First-principles data

## PbMgSSe in P-6m2, substitutional tellurium on the sulfur site (Te_{S}) (next to 6 Mg), site fraction 1/8
DFT-HSE06 results
remark: doubtful: it includes the strain energy of another functional's geometry
substitutional energy: 0.83 eV

## SnGe3SeTe3 in Pm, substitutional copper on the tin site (Cu_{Sn}), site fraction 1/4
DFT-r2SCAN results
substitutional energy: 0.56 eV

## Ni2Rh2AsP in P4mm, substitutional iridium on the rhodium site (Ir_{Rh}) (next to 1 P), site fraction 1/8
vdW-DF-C09 results
remark: doubtful: it includes the strain energy of another functional's geometry
substitutional energy: 0.87 eV

## indium telluride (In2Te3) in P1, substitutional tin on the indium site (Sn_{In}) (4-fold site), site fraction 1/14
rVV10 results
substitutional energy: 0.20 eV

## MgZnO2 in P2/m, N substituting for O (next to 4 Mg and 2 Zn), 1 in 16
DFT (LDA) results
remark: doubtful: it includes the strain energy of another functional's geometry
substitutional energy: 5.04 eV

## rock-salt TiC in Fm-3m, substitutional calcium on the titanium site (Ca_{Ti}), site fraction 1/16
MACE-MPA-0 (machine-learned potential) results
substitutional energy: 5.12 eV

## MgSiPAs in I212121, substitutional tellurium on the arsenic site (Te_{As}), site fraction 1/10
DFT-r2SCAN results
substitutional energy: 1.33 eV

## tungsten titanium molybdenum selenide (W2TiMoSe8) in Pmm2, substitutional bromine on the selenium site (Br_{Se}) (next to 1 Mo and 2 W), site fraction 1/16
PET-MAD-S 1.6 (machine-learned potential) results
remark: doubtful: it includes the strain energy of another functional's geometry
substitutional energy: 0.70 eV

## Hf2CN in I41/amd, substitutional oxygen on the nitrogen site (O_{N}), site fraction 1/8
DFT-HSE06 results
remark: doubtful: it includes the strain energy of another functional's geometry
substitutional energy: -1.33 eV

## TiSi3O8 in P3, N substituting for O (site 3 of 4), 1 in 24
DFT-PBEsol results
substitutional energy: 5.52 eV

## C15 Rh2La, substitutional silver on the rhodium site (Ag_{Rh}), site fraction 1/16
DFT (LDA) results
remark: doubtful: it includes the strain energy of another functional's geometry
substitutional energy: 0.71 eV

## SnPbSTe in P1, substitutional iodine on the tellurium site (I_{Te}) (next to 2 Pb and 4 Sn), site fraction 1/8
SevenNet-0 (machine-learned potential) results
substitutional energy: -0.42 eV

## LaRhPdGa2 intermetallic in I-4m2, substitutional lithium on the palladium site (Li_{Pd}), site fraction 1/5
DFT-r2SCAN results
substitutional energy: 1.18 eV

## magnesium platinum boride (Mg2Pt6B) in Fm-3m, substitutional calcium on the magnesium site (Ca_{Mg}), site fraction 1/8
PET-OMat-S (machine-learned potential) results
substitutional energy: -0.25 eV

## calcium copper silicide (CaCu2Si) in P63/mmc, substitutional platinum on the copper site (Pt_{Cu}), site fraction 1/16
PET-OMat-S (machine-learned potential) results
substitutional energy: -1.25 eV

## chalcopyrite-type CuPN2, substitutional niobium on the copper site (Nb_{Cu}), site fraction 1/10
DFT-PBEsol results
substitutional energy: 3.11 eV

## nevskite (BiSe) in P-3m1, substitutional niobium on the bismuth site (Nb_{Bi}) (site 1 of 3), site fraction 1/18
DFT (LDA) results
remark: doubtful: it includes the strain energy of another functional's geometry
substitutional energy: 0.51 eV

## Ag3Al5 in P-4m2, Pd substituting for Ag (next to 4 Ag and 8 Al), 1 in 12
PET-OMat-S (machine-learned potential) results
substitutional energy: -1.42 eV

## manganese cobalt silicide (Mn3Co4Si) in I4/mmm, substitutional nickel on the manganese site (Ni_{Mn}) (site 1 of 2), site fraction 1/12
MACE-MPA-0 (machine-learned potential) results
substitutional energy: 0.84 eV

## Ge2N2O in Cm, Cd substituting for Ge, 1 in 12
DFT-HSE06 results
substitutional energy: 5.94 eV

## TiAlN2 in I-42d, Ga substituting for Al, 1 in 8
DFT-HSE06 results
remark: doubtful: the cells may differ in a second way, such as a distortion that only some of them made, so their differences needn't come from the stated change
substitutional energy: 1.68 eV

## manganese nitride (Mn4N3) in I4/mmm, substitutional tin on the manganese site (Sn_{Mn}) (5-fold site), site fraction 1/20
optB86b-vdW results
remark: doubtful: it includes the strain energy of another functional's geometry
substitutional energy: 2.77 eV

## Fe5Al intermetallic in C2/m, substitutional manganese on the iron site (Mn_{Fe}) (next to 8 Fe), site fraction 1/20
DFT-HSE06 results
remark: doubtful: it includes the strain energy of another functional's geometry
substitutional energy: 0.81 eV

## Ti10Ga6C in P-31m, Zn substituting for Ga, 1 in 18
PET-OMAD-S (machine-learned potential) results
substitutional energy: 0.98 eV

## SbTe in P-3m1, substitutional platinum on the antimony site (Pt_{Sb}) (site 3 of 3), site fraction 1/18
DFT-r2SCAN results
remark: doubtful: it includes the strain energy of another functional's geometry
substitutional energy: 0.53 eV

## 4H-SiC, substitutional phosphorus on the carbon site (P_{C}) (site 2 of 2), site fraction 1/16
PET-MAD-S 1.6+D3(BJ) (machine-learned potential) results
substitutional energy: 1.81 eV

## L12 NbRu3 in Pm-3m, Si substituting for Ru, 1 in 24
DFT-r2SCAN results
remark: doubtful
substitutional energy: -1.30 eV

## SnGe2SiSe8 in P2, substitutional aluminum on the germanium site (Al_{Ge}) (site 2 of 2), site fraction 1/8
MACE-MPA-0 (machine-learned potential) results
substitutional energy: -1.06 eV

## CdS₃Se₃Zn₅ in Cm, B on the Zn site (site 3 of 5), substituted fraction x = 1/15
optPBE-vdW results
remark: doubtful: it includes the strain energy of another functional's geometry
substitutional energy: 3.20 eV

## SrMg2Pd intermetallic in Cmcm, substitutional lanthanum on the strontium site (La_{Sr}), site fraction 1/8
PET-OMat-S (machine-learned potential) results
substitutional energy: -0.15 eV

## rhombohedral BaBiO3 in R-3, Sr substituting for Bi (site 2 of 2), 1 in 8
DFT-HSE06 results
remark: doubtful: it includes the strain energy of another functional's geometry
substitutional energy: -2.92 eV

## wurtzite ZnO in P63mc, Se substituting for O, 1 in 24
DFT-r2SCAN results
substitutional energy: 2.78 eV